Na₂ThP₂ (sodium thorium phosphide) (space group P3̄m1), (101̄1) surface plane, 10.1 Å film; HSE06 hybrid DFT; surface energy: 0.52 J/m2
Ti-Pd compound Ti₃Pd₅ (space group P4/mmm), Ta substituting for Ti (next to 9 Pd and 5 Ti), 1 in 12; r2SCAN meta-GGA; lattice constant a: 3.286 Å; lattice constant c: 11.43 Å; mean distance from the doped site to its 14 nearest neighbours: 2.908 Å; change in volume per atom: 0.510 %
BaAu₂SnS₄ (barium gold tin sulfide) (space group I222), (0 1 0) surface plane, 3.8 Å film; r²SCAN+SOC; calculated smallest direct gap: 2.428 eV
La-Cu-Ga compound LaCu₄Ga₆ (space group P6̄m2), Si substituting for Ga (12-fold site), 1 in 18; HSE06 hybrid DFT; density of states within about 0.4 eV of the Fermi level: 0.276 states/eV per atom
XA-type Mn₂CoGa; r2SCAN meta-GGA (remark: doubtful: the run may have ended in a false, metastable or unconverged electronic or spin state); volume: 12.8 Å³/atom
V5S8 (space group C2/m), Zn substituting for S (site 2 of 3), 1 in 16; DFT (PBEsol) (remark: doubtful: the moment doesn't fit the electron count, so bands are partly filled on this k-mesh); density of states within about 0.4 eV of the Fermi level: 0.624 states/eV per atom; spin polarisation near the Fermi level: 14.56 %; net spin moment of the cell: 2.803 μB; largest spin moment on one atom: 1.337 μB
TaMoSi2C4 (space group P3m1), Ga substituting for Mo, 1 in 4; MACE-MPA-0 (machine-learned potential); substitution energy: 0.80 eV
Mn₂Cr₃AlS₈ (manganese chromium aluminum sulfide) (space group R3̄m), neutral Mn on the Cr site, 28-atom cell; PBEsol+DMFT; largest lasting moment of a d shell in the paramagnet: 4.710 μB; largest instantaneous moment of a d shell: 4.742 μB
Sr₂MgPd₄Si₃ (strontium magnesium palladium silicide) (space group P4̄m2), neutral Si on the Pd site (site 1 of 3), 40-atom cell; r²SCAN+SOC; density of states within about 0.4 eV of the Fermi level: 0.447 states/eV per atom
GeRhTe₃ (space group R3̄), two-dimensional crystal, 2 layers; rMS-RPBEl; electron affinity: 4.21 eV
Nb₅Pt₃O (niobium platinum oxide) (space group P6₃/mcm), neutral Pt on the Nb site (8-fold site), 36-atom cell; DFT (PBEsol); density of states within about 0.4 eV of the Fermi level: 0.654 states/eV per atom
Ba-Pd-Sn compound BaPdSn₃, (100) surface slab, about 10 Å thick, with Au for the outermost Pd; HSE06 hybrid DFT; calculated band gap: 0.00 eV
NbGeTe₄ (space group Cmc2₁); DFT-LDA; density of states within about 0.4 eV of the Fermi level: 0.448 states/eV per atom
Mg-Ag-Zn-Ga compound MgAg₃ZnGa (space group P2₁/m); HSE06 hybrid DFT; density of states within about 0.4 eV of the Fermi level: 0.241 states/eV per atom
Zr-Ag compound Zr₄Ag₃ (space group I4/mmm); HSE06 hybrid DFT; calculated band gap: 0.00 eV
Ti₄CSb₂P (space group P3̄m1), Ge substituting for Sb, 1 in 8; r2SCAN meta-GGA; density of states within about 0.4 eV of the Fermi level: 0.601 states/eV per atom
TiVSi4 (space group C2/m), (001) surface, 21.2 Å film; GAM (remark: doubtful: it includes the strain energy of another functional's geometry); surface energy: 2.10 J/m2
ScOsGe (scandium osmium germanide) (space group P6̄2m), (101̄0) surface plane, 6.0 Å film; mBEEF; work function: 4.09 eV
Ta2Se (space group P4/nmm), sheet, 1 layer; rVV10; work function: 3.83 eV
MnV₂O₄ (manganese vanadium oxide) (space group I4₁/amd), Ti substituting for vanadium, 1 in 8; DFT (PBEsol) (remark: not the ground state); substitution energy: -1.94 eV
SnGe5SSe5 (space group Pm), neutral Ge-on-Se antisite (site 3 of 5), 24-atom cell, from the pure elements; DFT (PBEsol) (remark: doubtful: it relaxed to a cell whose proportions differ from the given one's by over 8%); formation energy: 1.45 eV
tetragonal BaTiO3 (space group P4mm), Ca substituting for Ba, 1 in 8; PET-OMat-S (machine-learned potential); substitution energy: 0.02 eV
In₄SbSe₃ (space group I4/mmm); HSE06 hybrid DFT (remark: doubtful: it includes the strain energy of another functional's geometry); formation energy: -0.40 eV/atom
Zr₂Pt₃Se₁₀ (zirconium platinum selenide) (space group P3̄m1), As substituting for Se (site 4 of 5), 1 in 30; r²SCAN+rVV10; substitution energy: 1.81 eV